Si–N bond rupture upon H2SO4 attack on the silicon nitride model compound Si(NHSiH3)2F-NHSiH3 in aqueous media (microsolvated by 3 additional H2O, c(preassociated etchant) = 1 mol/L, associative path) was studied in ωB97M-V/SMD//B3LYP-D4 (remark: this method missed its lab check; another path, with a much lower barrier, may be taken instead; ωB97M-V's Si-N barriers are far below those from measured etch rates), where its Gibbs energy of activation at 25 °C taken as the largest increase from the reactants or any preceding minimum equals 21.3 kJ/mol and its decadic logarithm of the Eyring–Polanyi rate per bond in s⁻¹ at 25 °C with the pre-formed etchant complex at 1 mol dm⁻³ equals 9.1.

Within ωB97M-V/C-PCM//B3LYP-D4, the aqueous cleavage of the Si-O bond of SiF3-OSiH3 (a cluster model of SiO2) by HF with acetic acid (3 further explicit waters, etchant at 1 mol/L, its parts already together, an alternative to the lowest path found, associative path) (remark: this method missed its lab check) is found to have a Gibbs energy of activation at 25 °C taken as the largest increase from the reactants or any preceding minimum of 38.7 kJ/mol.

OH⁻ attack on Si(GeH3)2F–H (molecular model of SiGe) in water with rupture of the Si–H bond (3 additional explicit water molecules, 1 M etchant, associative mechanism) was studied in ωB97M-V/C-PCM//B3LYP-D4 (remark: this method missed its lab check), where its Gibbs energy of activation at 25 °C taken as the largest increase from the reactants or any preceding minimum equals 57.9 kJ/mol and its log10 of the pseudo-first-order Eyring rate constant per bond in s⁻¹ at 25 °C and 1 mol/L etchant equals 2.6.

Within LC-ωPBE-D3(BJ)/SMD//B3LYP-D4, Si-O cleavage by aqueous HF/HCl in a Si(OH)F2-OSiH3 cluster representing SiO2 (microsolvated by 3 additional H2O, c(preassociated etchant) = 1 mol/L, associative path) (remark: this method missed its lab check) is found to have a Gibbs energy of activation at 25 °C taken as the largest increase from the reactants or any preceding minimum of 52.7 kJ/mol and a decadic logarithm of the Eyring–Polanyi rate per bond in s⁻¹ at 25 °C with the pre-formed etchant complex at 1 mol dm⁻³ of 3.6.